Calculated properties

| Compound | Symmetry | System | Theory | Remark | Result |
|---|---|---|---|---|---|
| cubic yttrium(III) oxide | No. 206 | Hf-for-Y substitution adjacent to an interstitial H atom, charge 0, on the Y site with 6 O at 2.28 Å, atom: O with 1 Hf at 2.14 Å and 3 Y at 2.28 to 2.37 Å, 2.1 Å from the defect | PBEsol ΔSCF on r2SCAN geometries | such values missed their lab check | O 1s core-level shift relative to the perfect crystal 0.33 eV |
| Ir(111)-(2×2) with 0.25 ML of O in fcc sites | - | O atom (bonded to C, and to 2 Ir of the surface) of intact adsorbed HCHO, adsorbed at an areal density of 0.98/nm² | RPBE ΔSCF on r2SCAN+rVV10 geometries | not checked against measurements; at best metastable, as a reacted form is lower | O 1s binding energy shift relative to O bonded to C in gas-phase HCHO (work function of the adsorbate-free surface added) -3.41 eV |
| amorphous InGaZnO_x (In/Ga/Zn molar ratio 4/1/1) | - | random atom, no defects introduced | LAK ΔSCF on r2SCAN geometries | not checked against measurements; a learned potential made the glass | ΔEB(O 1s) relative to the O average in the defect-free film (mean of 56 sites) 0.03 eV; minimum ΔEB(O 1s) over 56 sites, referenced to the mean for O in the defect-free film -0.86 eV; maximum ΔEB(O 1s) over 56 sites, referenced to the mean for O in the defect-free film 0.93 eV; intersite spread in the chemical shift of the O 1s photoelectron binding energy (1σ, 56 sites) 0.36 eV; O 1s core-level shift (CLS) from the mean O 1s binding energy of the defect-free film, averaged over the 9 sites with 2 In and 1 Ga nearest neighbours 0.06 eV |
| alpha-quartz silicon dioxide | No. 154 | Ga-for-Si substitution adjacent to a Mg-for-Si substitution, charge -1, atom: O with 1 O at 1.52 Å, 1 Ga at 1.97 Å and 1 Mg at 1.98 Å, 2.0 Å from the defect | PBEsol ΔSCF on r2SCAN geometries | such values missed their lab check; less sure, as charge may have moved towards the hole | O 1s core-level shift relative to the perfect crystal -0.15 eV |
| m-hafnium dioxide | - | La-for-Hf substitution adjacent to a S-for-O substitution, charge -1, on the O site with 3 Hf at 2.04 to 2.14 Å, atom: O with 2 Hf at 1.97 to 2.09 Å and 1 La at 2.25 Å, 2.2 Å from the defect | HSE06 ΔSCF on r2SCAN geometries | such values missed their lab check | ΔEB(O 1s) relative to the same site in the perfect lattice -0.56 eV; O 1s core-level binding energy shift relative to the average over O sites in the perfect crystal -0.81 eV |
| clean Si-Co-Si trilayer-terminated CoSi2(111) | - | O atom (bonded to C; one of 7 alike) of intact adsorbed Co2(CO)8, adsorbed at an areal density of 0.91/nm² | RPBE ΔSCF on r2SCAN+rVV10 geometries | not checked against measurements; at best metastable, as a reacted form is lower; a charge-transfer final state, so the main line may lie higher | ΔEB(O 1s) + Φ(adsorbate-free surface), relative to the average over 6 O bonded to C in gaseous Co2(CO)8 -1.72 eV |
| bare hexagonal La2O3(0001) surface | - | surface O atom (bonded to 4 La; 1.1 Å below the adsorbate-free surface's top heavy atom) beside reacted EtSH (split into C2H5S (on La) and H (on O)), adsorbed at an areal density of 0.83/nm² | HSE06 ΔSCF on r2SCAN+rVV10 geometries | its lab check passed, but had no case like this; the substrate's O line converged slowly; other products may be lower; a little less sure, as it converged slowly | O 1s relative binding energy (substrate line set to zero) -0.28 eV |
| GaN(10-10) with one NH2 on each surface Ga atom and one H on each surface N atom | - | O atom (in CO; bonded to C; accepting an H bond from N) of reacted CO (turned into CH2NO (with NH2 from the slab, on Ga)), adsorbed at an areal density of 1.01/nm² | r2SCAN ΔSCF on r2SCAN+rVV10 geometries | not checked against measurements; other products may be lower | ΔBE(O 1s) vs. O bonded to C in CO(g) -7.29 eV; initial-state contribution to the O 1s core-level shift relative to O bonded to C in gas-phase CO -3.82 eV; screening contribution to the O 1s binding energy shift with respect to O bound to C in gaseous CO -3.47 eV |
| monoclinic HfO2(010) between Pt(111) electrodes | - | O atom (bonded to 3 Hf at 1.98 to 2.17 Å; 3.7 Å from the defect's centre; 4.4 Å into the monoclinic HfO2(010) from the electrode's outer plane) at C on O's site (1.3 Å outside the electrode's outer plane) in a stack | PBEsol ΔSCF on r2SCAN geometries | atoms' shifts narrowly missed their lab check; one small model of the interface; atoms move off their sites | XPS binding-energy shift of O 1s from the same atom's defect-free value 0.26 eV; O 1s binding-energy shift excluding final-state screening, vs. the same atom with no defect 0.30 eV; final-state contribution to the O 1s core-level shift relative to the same atom without the defect -0.04 eV |
| TiN(111)/Hf0.5Zr0.5O2/TiN(111) heterostructure with an orthorhombic Hf0.5Zr0.5O2 layer | - | O atom (bonded to 2 Hf at 2.06 to 2.11 Å and 1 Zr at 2.07 Å; 2.4 Å from the defect's centre; 3.6 Å into the orthorhombic Hf0.5Zr0.5O2 from the electrode's outer plane that the polarization points away from) at F on O's site (1.4 Å outside the electrode's outer plane that the polarization points away from) in a stack | LAK ΔSCF on r2SCAN geometries | atoms' shifts narrowly missed their lab check; one small model of the interface; atoms move off their sites; the stack's own moments are left out; the shift's zero is unsure by a few tenths of an eV | O 1s XPS shift relative to the mean line of pristine orthorhombic-phase Hf0.5Zr0.5O2, 3 to 5.5 Å from the metal -0.36 eV |
| hydroxylated β-Ga2O3(010) at a terminal OH coverage of 5.8 nm⁻² and a bridging OH coverage of 5.8 nm⁻² | - | O atom (in HO2; bonded to O, and to Ga of the surface; accepting an H bond from O) of the adsorbed product of the step OH* + H2O2 → OOH* + H2O, adsorbed at an areal density of 0.73/nm² | r2SCAN ΔSCF on r2SCAN+rVV10 geometries | not checked against measurements; the product may have lower forms; less sure, as electrons probably drifted into a level that the hole pulls down | chemical shift ΔEb of the O 1s photoelectron line, referred to O attached to H and a second O in gas-phase H2O2 -3.52 eV; final-state screening contribution to the O 1s XPS shift with respect to O bonded to H and O in gas-phase H2O2 -2.74 eV |
| amorphous InGaZnO_x (In/Ga/Zn molar ratio 10/1/1) | - | O atom (neighbours In at 2.08 Å (which has 5 O), In at 2.22 Å (5 O), In at 2.25 Å (5 O), In at 2.36 Å (6 O)), melt-quench model no. 5, without defects | r2SCAN ΔSCF | not checked against measurements; a learned potential made the glass | O 1s core-level binding energy shift relative to the O average in the defect-free film 0.22 eV |